{"formula": "V3C", "sg": "Pmmn", "xc": "GGA-PBEsol", "density of states within about 0.4 eV of the Fermi level [states/eV per atom]": 0.638}
{"formula": "Pd5PtAs", "sg": "P4/mmm", "case": "Al-for-As substitution, 1 out of 4", "xc": "SevenNet-l3i5 (machine-learned potential)", "substitution energy [eV]": -0.83}
{"formula": "MoV2TiN4", "sg": "P3m1", "case": "neutral vanadium-site vacancy (site 1 of 2), 32-atom simulation cell", "xc": "r²SCAN", "density of states within about 0.4 eV of the Fermi level [states/eV per atom]": 0.488}
{"formula": "PdTiSi2", "sg": "P4/mmm", "xc": "PET-MAD-S 1.6 (machine-learned potential)", "shear modulus (Hill average) [GPa]": 57.42, "Young's modulus (Hill average) [GPa]": 151.9, "Poisson's ratio (Hill average)": 0.323}
{"formula": "CuCoNiS4", "sg": "Imma", "case": "neutral Cu vacancy, 28-atom cell", "xc": "GGA-PBEsol", "density of states within about 0.4 eV of the Fermi level [states/eV per atom]": 0.469}
{"formula": "ordered Cd0.375Zn0.625Te", "sg": "Pmm2", "case": "Bi-for-Te substitution (site 5 of 6), 1 out of 16", "xc": "r2SCAN+D3(BJ)-ATM", "computed gap between filled and empty levels [eV]": 0.000}
{"formula": "Sc5GaN6", "sg": "C2/m", "case": "neutral Sc vacancy (site 3 of 3), 36-atom cell, from the pure elements", "xc": "HSE", "remark": "doubtful: it includes the strain energy of another functional's geometry", "formation energy [eV]": 11.12}
{"formula": "ZrPt2Se6", "sg": "P-3m1", "case": "Hf substituting for Zr, 1 in 4", "xc": "PET-OMat-S (machine-learned potential)", "remark": "doubtful: it includes the strain energy of another functional's geometry", "substitution energy [eV]": 0.04}
{"formula": "In4Al3P6As", "sg": "P1", "case": "neutral As-on-P antisite (site 3 of 6), 28-atom cell, from the pure elements", "xc": "PET-OMAD-S (machine-learned potential)", "formation energy [eV]": 0.18}
{"formula": "Ba3Ga2Ge2", "sg": "Immm", "case": "Pb substituting for Ga, 1 in 10", "xc": "r²SCAN", "substitution energy [eV]": 0.27}
{"formula": "Ga2IrZr", "sg": "Cmcm", "xc": "GGA-PBEsol", "formation energy [eV per atom]": -0.72}
{"formula": "BaAuAl6", "sg": "P4/mmm", "case": "neutral Ba-on-Al antisite (5-fold site), 32-atom cell, from the pure elements", "xc": "HSE", "remark": "doubtful: it includes the strain energy of another functional's geometry", "formation energy [eV]": 1.76}
{"formula": "(0 0 1)-oriented Mo11V surface", "sg": "Immm", "case": "13.2 Å slab", "xc": "HSEsol", "work function [eV]": 4.67}
{"formula": "(1 1 0)-oriented Cr5W4 surface", "sg": "I4/mmm", "case": "12.6 Å slab", "xc": "r²SCAN", "surface energy [J/m²]": 3.23}
{"formula": "TiCu2Rb2S4", "sg": "P4_2/mcm", "case": "Zn-for-Cu substitution, 1 out of 8", "xc": "r2SCAN+rVV10", "substitution energy [eV]": 0.77}
{"formula": "(0 0 1)-oriented Cu2RbI3 surface", "sg": "Pnma", "case": "16.6 Å slab", "xc": "HSE12s", "ionization energy [eV]": 6.32}